Simulation summary

1. an O vacancy in amorphous SnO2, mean over sites, Fermi level at the conduction band minimum, against ½O2: HSE06 (relaxed in HSE06) (remark: a learned potential made the glass; not checked against measurements; some of its traps are shallow in r2SCAN, and may ionise in a larger cell; at some sites another trap is over 1 eV lower) charged-state formation energy (q = 0) 3.07 eV
2. perovskite CaTiO3 with 2 Ba for Ca and 2 Zr for Ti in 8 formula units, one quasi-random cell, stress-free, space group Cc: r²SCAN+rVV10 (remark: not checked against measurements) CN_eff(Ca) 7.6, maximum atomic displacement of Ca relative to its ideal position 0.50 Å, average bond length at the Ti sites 1.933 Å, shortest Ti bond length 1.806 Å, CN_eff(Ti) 5.2, maximum atomic displacement of Ti relative to its ideal position 0.23 Å
3. transition state of the gas-phase ligand exchange Rh(acac)(cod) + AlCl3 → Rh(cod)Cl + Al(acac)Cl2, singlet path, step 2 of 2; acac: acetylacetonate, cod: 1,5-cyclooctadiene: ωB97X-D3(BJ) scissile Rh–O bond distance 2.29 Å, Rh-O MBO (bond broken on reaction) 0.09, scissile Al–Cl bond distance 2.41 Å, Al-Cl MBO (bond broken on reaction) 0.52, Rh–Cl distance (bond formed in the reaction) 2.38 Å, MBO of the Rh–Cl bond that forms in the reaction 0.60
4. SiO$_2$/Si(001) (model 3), Si atom (bonded to 1 H at 1.48 Å and 3 Si at 2.32 to 2.33 Å; bonded to the added H; 2.0 Å into the Si from the interface) at a Si vacancy with added 2 H (charge 0; 3.4 Å into the Si from the interface) in a stack: PBEsol ΔSCF on HSE06 geometries (remark: atoms' shifts narrowly missed their lab check; one small model of the interface; the frozen core made Si's shifts 12% too large in test molecules) binding-energy shift of the Si 2p photoemission line from its mean position in the defect-free Si interior -0.18 eV, Si 2p binding energy shift due to initial-state effects, relative to the line averaged over the silicon interior before the defect is introduced -0.46 eV, total minus initial-state Si 2p binding energy shift, both relative to the interior average of the defect-free Si 0.28 eV
5. zincblende zinc selenide, zinc-site rhodium: hybrid DFT (HSE06) most positive stable charge 1 e, lowest charge state that is stable -1 e
6. o-hafnium oxide (Pca2$_1$, #29), complex of oxygen-site nitrogen and oxygen-site nitrogen, charge -1, spin 1/2, on the O site with 3 Hf at a mean 2.10 Å and the O site with 4 Hf at a mean 2.18 Å, about C1 symmetry, nucleus: N with 3 Hf at 2.10 to 2.17 Å, part of the defect and with the most spin: r²SCAN on HSE06 geometries (remark: this charge is never the stable one; the electron may be partly the host's own) e²Qq/h (¹⁴N) 5.74 MHz, spin density integrated over the atom's Voronoi cell 0.793 electrons
7. second intermediate in the aqueous cleavage of the Si-Si bond of SiF3-SiH2CH3 (a cluster model of carbon-doped silicon) by water, 3 further explicit waters, in pure water, associative path; at this point: adduct: B3LYP-D4/C-PCM d(Si–Si) for the bond to the leaving group 2.358 Å
8. HCHO on Ir(100): rev-vdW-DF2 (remark: this method missed its lab check) adsorbate binding energy (negative = attractive) -1.48 eV, E$_f$ [CH$_4$(g)/H$_2$O(g)/H$_2$(g) reference] 0.85 eV
9. amorphous In-Ga-Zn-O (In:Ga:Zn = 1:1:2), O atom (bonded to 1 Ga and 2 Zn; 2.43 Å from the defect) at interstitial H (charge +1; as a hydroxyl; nearest metals In at 2.7 Å, In at 2.8 Å, Zn at 2.9 Å, Zn at 2.9 Å and Ga at 3.1 Å): DFT (r2SCAN) (remark: such values missed their lab check; a learned potential made the glass) ¹⁷O quadrupole coupling C_Q (eQV_zz/h) -4.56 MHz, η (EFG) 0.80
10. wurtzite CdSe (P6₃mc) containing 1.1×10²¹ cm⁻³ of Cl on the Se site (6.25% substitution), periodic array of neutral dopants, at the undoped r2SCAN+rVV10 lattice, no spin-orbit coupling: HSE06 on r²SCAN geometries (remark: not checked against measurements) height of the Fermi level above the conduction band bottom 1.495 eV
11. a free-standing (110) film of 10 cation layers cut from rock salt (Fm-3m) ZnO, 2×2 cell, with 3 H2O taken up on each face per 51 Å² cell: PBEsol on r²SCAN+rVV10 geometries (remark: not checked against measurements) energy above the bulk hexagonal wurtzite phase (P63mc) plus free H$_2$O at 0 K 220.6 meV per cation, polymorph energy of the parent crystal versus bulk wurtzite (P63mc) 226.5 meV per cation
12. palladium (Fm$\bar{3}$m, #225), interstitial phosphorus atom, most stable site, P next to 6 Pd, P taken from P2 gas: PBEsol on rescaled r²SCAN geometries (remark: not checked against measurements; run without spin, though r2SCAN would give the crystal moments) E$_{sol}$ (no ZPE) -2.20 eV, ZPE-corrected solution energy (ZPE from r2SCAN) -2.14 eV
13. oxidative attack of H$_2$SO$_5$ on the Ge–Si bond of the Ge(OH)$_3$–SiH$_3$ cluster model of SiGe in water, 3 further explicit waters, etchant at 1 mol/L, its parts already together, multistep oxidation: r²SCAN-D4/SMD//B3LYP-D4 (remark: this method missed its lab check) ΔG of the reactant complex vs. separated reactants (25 °C) 2.2 kJ/mol, Gibbs energy of the first transition state relative to the separated reactants (Si-O forms, Ge-Si breaks and 2 H transfers, 25 °C) 59.6 kJ/mol, free-energy change at 25 °C from the separated reactants to the intermediate with the bond broken and the site left vacant -17.1 kJ/mol, Gibbs energy of the second transition state relative to the separated reactants (Ge-O forms, O-O breaks and 2 H transfers, 25 °C) 2.0 kJ/mol, relative Gibbs energy of the post-reaction complex (25 °C, separated reactants as zero) -428.6 kJ/mol
14. HBr adsorbed at the bare (1$\bar{1}$02) face of α-Al$_2$O$_3$, coverage 0.82 per nm², intact: r²SCAN+rVV10 (remark: at best metastable, as a reacted form is lower in r2SCAN+rVV10) minimum Br-Al distance between adsorbate Br and surface Al 2.72 Å, largest adsorption-induced change in Br-H bond length 0.012 Å
15. an O vacancy near the interface of amorphous SiO2 on β-Ga2O3(-201), 5.1 Å into the amorphous SiO2 from interface 1, total charge 0, reaction: Si-Si + HF → Si-F + H-Si: RPBE + transition-state theory with a kT/h prefactor (remark: one path at one site in one model; an end point may not be fully relaxed; not checked against measurements) log10 of the ZPE-corrected forward rate constant in s⁻¹ at 125 °C 1.3, log10 of the ZPE-corrected forward rate constant in s⁻¹ at 400 °C 6.3, zero-point-corrected log10 of the reverse reaction rate in s⁻¹ at 125 °C -18.0, zero-point-corrected log10 of the reverse reaction rate in s⁻¹ at 400 °C -5.2
16. amorphous In-Ga-Zn-O (In:Ga:Zn = 1:4:1), Ga atom (bonded to 5 O; 3.23 Å from the defect) at interstitial H (charge +1; as a hydroxyl; nearest metals Zn at 2.4 Å, In at 2.7 Å, In at 2.8 Å, Zn at 2.9 Å and Ga at 3.2 Å): HSE06 on r²SCAN geometries (remark: such values missed their lab check; a learned potential made the glass) gallium-71 quadrupolar coupling C_Q 11.4 MHz
17. one Hf adatom at the triangular-microfaceted B step of the Al(111) surface: r²SCAN+rVV10 (remark: this method missed its lab check on metal adatoms; one such structure, met by chance) adsorption energy of the atom from vacuum, after it has incorporated into or reconstructed the surface -6.688 eV
18. gaseous SiI(OMe)3, name: iodotrimethoxysilane: binary-encounter-Bethe (BEB) theory on G0W0 levels//ωB97X-D3(BJ) (remark: not checked against measurements) Maxwellian electron-impact ionization rate coefficient at T$_e$ = 2 eV 5.7e-16 m³/s, Maxwellian electron-impact ionization rate coefficient at T$_e$ = 3 eV 4.6e-15 m³/s, Maxwellian electron-impact ionization rate coefficient at T$_e$ = 5 eV 3e-14 m³/s, Maxwellian electron-impact ionization rate coefficient at T$_e$ = 10 eV 1.5e-13 m³/s
19. zinc-blende GaAs (F-43m), B on Ga's site next to Mg on Ga's site, charge -1, Cs symmetry, local vibrational mode: the 3rd highest of 6: DFT (r2SCAN) harmonic wavenumber 470 cm-1, vibrational wavenumber in the harmonic approximation using a cell with 64 sites and a single k point 461 cm-1, harmonic vibrational frequency with the defect's ¹¹B replaced by ¹⁰B 491 cm-1
20. free-standing (110) slab of tetragonal (P42/nmc) Hf$_{0.5}$Zr$_{0.5}$O$_2$ with 6 cation layers, indexed on a 3.6 × 3.6 × 5.2 Å cell, Hf and Zr in alternate planes, with 2 HCl taken up on each face per 26 Å² cell: LDA on r²SCAN+rVV10 geometries (remark: not checked against measurements; the bare film is only metastable; it may have no barrier to the lower form; only metastable) E$_{ads}$ per HCl on the clean slab (negative if exothermic) -2.015 eV
21. gaseous SiEt(NMe2), name: (dimethylamido)(ethyl)silicon: binary-encounter-Bethe (BEB) theory on G0W0 levels//ωB97X-D3(BJ) (remark: not checked against measurements) electron-impact TICS at 10 eV 0.670 Å², electron-impact TICS at 12 eV 1.58 Å², electron-impact TICS at 15 eV 3.52 Å², electron-impact TICS at 20 eV 7.73 Å², electron-impact TICS at 30 eV 13.6 Å², electron-impact TICS at 50 eV 17.9 Å²
22. GaSb (F-43m) with Zn on 6.25% of the Ga sites (1.1×10²¹ cm⁻³), periodic array of neutral dopants, at the undoped r2SCAN+rVV10 lattice, no spin-orbit coupling: DFT (r2SCAN) (remark: not checked against measurements) v$_{doped}$/v$_{undoped}$ (band velocity at the Fermi surface, supercell folding corrected) 1, spectral weight of the unfolded band at the Fermi surface 93 %, contribution of zinc orbitals to the band on the Fermi surface (FS) 2.6 %, Fermi-surface band character from the original atom on the dopant site, before substitution 1.5 %
23. Si$_2$H$_6$* → 2 SiH$_3$* on Cl-precovered Ru(0001) (5.9 Cl/nm²), 1.02 nm² cell: harmonic transition-state theory on r²SCAN+rVV10//rev-vdW-DF2 (remark: the same calculation in rev-vdW-DF2 missed its lab check on clean surfaces' barriers; the barrier may be too low, as DFT didn't follow the whole path) base-10 logarithm of the per-site reverse rate constant in s⁻¹ at 300 °C and unit coverages -0.6, log10 γ (reaction probability per gas-phase collision with the surface, no blocking by the layer, 300 °C) 0.0
24. amorphous In-Zn oxide (In:Zn = 2:1), 24 Zn atoms, defect-free, quenched sample 6: LAK on r²SCAN geometries (remark: such values missed their lab check; a learned potential made the glass) mean absolute ⁶⁷Zn quadrupolar coupling constant C_Q over all sites 22.3 MHz, site-averaged magnitude of the ⁶⁷Zn NMR quadrupolar coupling C_Q (19 sites with 4 O in the first coordination shell) 21.6 MHz, site-averaged magnitude of the ⁶⁷Zn NMR quadrupolar coupling C_Q (4 sites with 5 O in the first coordination shell) 18.6 MHz